monoclinic PbZrO$_4$ in P2/c, temperature: 1600; PET-MAD corrected by r²SCAN, by classical dynamics at 300 K; linear thermal expansion at 300 K in dynamics under a potential corrected by DFT: 5.7 10⁻⁶/K
rhombohedral PbMg$_8$Si$_7$F$_{48}$ in R-3, temperature: 1200; PET-MAD corrected by r²SCAN, by classical dynamics at 300 K; linear thermal expansion at 300 K in dynamics under a potential corrected by DFT: 31.2 10⁻⁶/K
orthorhombic AgNpO$_4$ in Cmmm, temperature: 1000; PET-OMat corrected by r²SCAN, by classical dynamics at 300 K; linear thermal expansion at 300 K in dynamics under a potential corrected by DFT: 13.5 10⁻⁶/K
BaMg(CO3)2 in R-3m, temperature: 1620; PET-MAD corrected by r²SCAN, by classical dynamics at 300 K; linear thermal expansion at 300 K in dynamics under a potential corrected by DFT: 16.0 10⁻⁶/K
orthorhombic Pa$_3$AsN$_4$ in Cmcm, temperature: 1600; PET-MAD corrected by r²SCAN, by classical dynamics at 300 K; linear thermal expansion at 300 K in dynamics under a potential corrected by DFT: 7.1 10⁻⁶/K